Calculated properties

KSrCuH4 [P21/m] was studied in DFT (r2SCAN), where its Pugh's ratio B/G equals 1.87, its longitudinal elastic wave velocity (vl) equals 3.72 km/s, its vt equals 2.08 km/s, its vm equals 2.31 km/s, its Debye temperature θD equals 272 K and its κ_min equals 0.68 W m-1 K-1.

Within DFT (r2SCAN), La2Cu2Sn3 [Cmcm] (remark: metallic, and in good metals electrons carry most of the heat) is found to have a Pugh's ratio B/G of 1.61, a longitudinal elastic wave velocity (vl) of 4.23 km/s, a vt of 2.46 km/s, a vm of 2.73 km/s, a Debye temperature θD of 281 K and a κ_min of 0.61 W m-1 K-1.

orthorhombic Mn3Co [Immm, #71] was studied in DFT (r2SCAN) (remark: metallic, and in good metals electrons carry most of the heat), where its Pugh's ratio B/G equals 1.64, its longitudinal elastic wave velocity (vl) equals 5.35 km/s, its vt equals 3.10 km/s, its vm equals 3.44 km/s, its Debye temperature θD equals 436 K and its κ_min equals 1.2 W m-1 K-1.

Within DFT (r2SCAN), Rh3Zn2Ge [P-3m1] (remark: metallic, and in good metals electrons carry most of the heat) is found to have a Pugh's ratio B/G of 2.39, a longitudinal elastic wave velocity (vl) of 5.52 km/s, a vt of 2.86 km/s, a vm of 3.20 km/s, a Debye temperature θD of 402 K and a κ_min of 1.1 W m-1 K-1.

MoSBr [F-43m] was studied in DFT (r2SCAN), where its Pugh's ratio B/G equals 1.60, its longitudinal elastic wave velocity (vl) equals 4.42 km/s, its vt equals 2.58 km/s, its vm equals 2.87 km/s, its Debye temperature θD equals 309 K and its κ_min equals 0.70 W m-1 K-1.

Within DFT (r2SCAN), tetragonal Mg2Cu5Zn [P4/mmm, #123] (remark: metallic, and in good metals electrons carry most of the heat) is found to have a Pugh's ratio B/G of 3.12, a longitudinal elastic wave velocity (vl) of 4.75 km/s, a vt of 2.25 km/s, a vm of 2.53 km/s, a Debye temperature θD of 318 K and a κ_min of 0.92 W m-1 K-1.

orthorhombic Zr4N [Cmce, #64] was studied in DFT (r2SCAN) (remark: metallic, and in good metals electrons carry most of the heat), where its Pugh's ratio B/G equals 1.86, its longitudinal elastic wave velocity (vl) equals 5.61 km/s, its vt equals 3.14 km/s, its vm equals 3.50 km/s, its Debye temperature θD equals 387 K and its κ_min equals 0.91 W m-1 K-1.

Within DFT (r2SCAN), orthorhombic La2Rh2AuSi3 [Amm2, #38] (remark: metallic, and in good metals electrons carry most of the heat) is found to have a Pugh's ratio B/G of 1.86, a longitudinal elastic wave velocity (vl) of 5.14 km/s, a vt of 2.88 km/s, a vm of 3.20 km/s, a Debye temperature θD of 354 K and a κ_min of 0.84 W m-1 K-1.

ScIr3B4 [P63/m] was studied in DFT (r2SCAN) (remark: metallic, and in good metals electrons carry most of the heat), where its Pugh's ratio B/G equals 2.38, its longitudinal elastic wave velocity (vl) equals 5.78 km/s, its vt equals 3.00 km/s, its vm equals 3.36 km/s, its Debye temperature θD equals 453 K and its κ_min equals 1.3 W m-1 K-1.

Ca8SnBi5 [I-4] was studied in r²SCAN+rVV10 (remark: metallic, and in good metals electrons carry most of the heat), where its Pugh's ratio B/G equals 1.79, its longitudinal elastic wave velocity (vl) equals 3.41 km/s, its vt equals 1.93 km/s, its vm equals 2.14 km/s, its Debye temperature θD equals 202 K and its κ_min equals 0.40 W m-1 K-1.

Within r²SCAN+rVV10, monoclinic BaAg2SnSe2S2 [C2, #5] is found to have a Pugh's ratio B/G of 2.40, a longitudinal elastic wave velocity (vl) of 3.29 km/s, a vt of 1.70 km/s, a vm of 1.90 km/s, a Debye temperature θD of 191 K and a κ_min of 0.42 W m-1 K-1.

trigonal SrPdSbO6 [P312, #149] was studied in DFT (r2SCAN) (remark: metallic, and in good metals electrons carry most of the heat), where its Pugh's ratio B/G equals 2.74, its longitudinal elastic wave velocity (vl) equals 5.30 km/s, its vt equals 2.63 km/s, its vm equals 2.95 km/s, its Debye temperature θD equals 362 K and its κ_min equals 1.0 W m-1 K-1.

Co6Si2B [P-62m] was studied in DFT (r2SCAN) (remark: metallic, and in good metals electrons carry most of the heat), where its Pugh's ratio B/G equals 2.29, its longitudinal elastic wave velocity (vl) equals 6.85 km/s, its vt equals 3.60 km/s, its vm equals 4.03 km/s, its Debye temperature θD equals 555 K and its κ_min equals 1.7 W m-1 K-1.

tetragonal FePd2Pt9 [P4/mmm, #123] was studied in DFT (r2SCAN) (remark: metallic, and in good metals electrons carry most of the heat), where its Pugh's ratio B/G equals 3.18, its longitudinal elastic wave velocity (vl) equals 4.34 km/s, its vt equals 2.04 km/s, its vm equals 2.30 km/s, its Debye temperature θD equals 277 K and its κ_min equals 0.77 W m-1 K-1.

Within DFT (r2SCAN), double perovskite Ca2ScSbO6 is found to have a Pugh's ratio B/G of 1.72, a longitudinal elastic wave velocity (vl) of 7.87 km/s, a vt of 4.50 km/s, a vm of 5.01 km/s, a Debye temperature θD of 648 K and a κ_min of 1.8 W m-1 K-1.

Within DFT (r2SCAN), monoclinic CaGe(PO4)2 [C2/m, #12] is found to have a Pugh's ratio B/G of 1.40, a longitudinal elastic wave velocity (vl) of 7.05 km/s, a vt of 4.27 km/s, a vm of 4.72 km/s, a Debye temperature θD of 622 K and a κ_min of 1.7 W m-1 K-1.